Calculated properties

amorphous 1:1:2 indium-gallium-zinc oxide, Ga atom (bonded to 4 O at 1.84 to 1.91 Å), quenched structure 6, no defects
functional: HSE06 on r2SCAN geometries
remark: such values missed their lab check; a learned potential made the glass
⁷¹Ga C_Q: 6.4 MHz

CH2NH2 on the (111) surface of nickel
functional: RPBE//rev-vdW-DF2
remark: the same calculation in rev-vdW-DF2 missed its lab check
E_f [CH4(g)/NH3(g)/H2(g) reference]: 1.46 eV

TaC (Fm-3m), randomly placed Ta vacancies, 2.9 per 100 lattice sites, or 6% of the Ta sites
functional: r2SCAN on PBEsol geometries
DOS at E_F: 0.26 states/(eV atom)

4H-silicon carbide (P63mc), substitutional Zn impurity at the Si site (ZnSi), 4H polytype, charge -1, spin 1/2, on the hexagonal site of Si, about Cs symmetry, nucleus: Si with 4 C at 1.86 to 1.90 Å, 1.86 Å from the atom with the most spin, mean of 2 alike
functional: r2SCAN on HSE06 geometries
integrated spin magnetization in the atom's Voronoi volume: 0.004 electrons

reaction TiCp(NH)Cl* → TiCpCl* + NH* on N/Ti-terminated TiN(100)
functional: harmonic transition-state theory on r2SCAN+rVV10//rev-vdW-DF2
remark: the same calculation in rev-vdW-DF2 missed its lab check on barriers
log10 of the forward rate constant in s⁻¹ at 200 °C: -12.2
log10 of the forward rate constant in s⁻¹ at 300 °C: -7.8
log10 of the forward rate constant in s⁻¹ at 400 °C: -4.7
log10(k_rev/s⁻¹) at 300 °C, per site at unit coverages: 7.3

HfO2:Y (Pca2₁, 12.5% cation-site substitution, 3.12% of O sites vacant for charge balance), zero external stress, one Hf28Y4O62 SQS supercell, one domain, index 1 for the long axis and 3 for the polar axis, pointing along P relative to fluorite
functional: DFT-PBEsol
remark: not checked against measurements
e33: -0.61 C/m2
e31: 0.07 C/m2
e32: -0.98 C/m2
e15: 0.27 C/m2
e24: 0.70 C/m2

Si dangling bond with three C neighbors and an added H atom near the 4H-SiC(11-20)/SiO2 interface, depth 0.8 Å in 4H-SiC, interface 1
functional: DFT-HSE06
remark: one site in one model; a lower structure may be missing; this method missed its lab check
binding energy (positive if bound) relative to interstitial H 6.8 Å into the 4H-SiC (Fermi level at the VBM of 4H-SiC): 0.62 eV
binding energy (positive if bound) relative to interstitial H 6.8 Å into the 4H-SiC (Fermi level at mid-gap of 4H-SiC): 3.76 eV
binding energy (positive if bound) relative to interstitial H 6.8 Å into the 4H-SiC (Fermi level at the CBM of 4H-SiC): 2.39 eV

an adlayer of NH3 on Rh(211), 1.07 nm² cell
functional: harmonic free energies on r2SCAN+rVV10//rev-vdW-DF2
remark: rough, and ignores reactions
θ_eq at 200 °C and 10 Pa NH3: 0.9 per nm²
θ_eq at 300 °C and 10 Pa NH3: 0.9 per nm²
θ_eq at 400 °C and 10 Pa NH3: 0.0 per nm²

hcp cobalt (P63/mmc), substitutional Pt dopant (PtCo)
functional: DFT-PBEsol
local magnetic moment on the solute atom: 0.4 Bohr magnetons
difference in total spin moment between the defective and perfect supercells, M(defect) − M(perfect): -1.1 Bohr magnetons

Rh7Sc4Ge6 (Im-3m), r²SCAN geometry
functional: PBEsol + Boltzmann transport with a constant mean free path
remark: not checked against measurements
transverse Lorentz-force magnetoresistance Δρ/ρ (mean over three axes, B × MFP = 100 T nm): 2.6 %
transverse Lorentz-force magnetoresistance Δρ/ρ (mean over three axes, B × MFP = 1000 T nm): 55 %
three-axis-averaged longitudinal orbital magnetoresistance at Bλ = 100 T·nm: 1.4 %
three-axis-averaged longitudinal orbital magnetoresistance at Bλ = 1000 T·nm: 19 %

tetragonal-phase (P4mm) PbTiO3(001) with SrO-terminated SrRuO3(001) top and bottom contacts shorted together, 25-cation-layer film, TiO2 termination, SrRuO3 (cubic perovskite) strained to the film lattice, abrupt monodomain model
functional: PBEsol with a finer k-mesh on r2SCAN+rVV10 geometries
remark: the same calculation in HSE06 missed its lab check; sensitive to spin; carriers spilled into the film in r2SCAN+rVV10, so barriers and fields reflect a pinned band edge, not the interface
φ_Bn at the interface where P points from the electrode into the film: 1.37 eV
electron barrier Φ_e at the interface with positive bound polarization charge: -0.22 eV
E_F − E_V at the interface that the polarisation points away from: 0.25 eV
Φ_p (P pointing toward the interface): 1.83 eV

NH2-functionalized (101) face of α-cristobalite SiO2 (4.9 groups/nm²), gain peak (mostly the antisymmetric N-H stretch of NH2 bonded to Hf and Si) in the infrared difference spectrum (after less before, reacting groups only, field normal to the surface, 20 cm-1 line width) of the step N-H* + HfCl4 → N-HfCl3* + HCl, A_cell = 1.6 nm²
functional: r2SCAN+rVV10
remark: not checked against measurements; one of several forms of this termination; the product may have lower forms
IR intensity gain per cell, expressed as a single line of equal peak height: 22 km/mol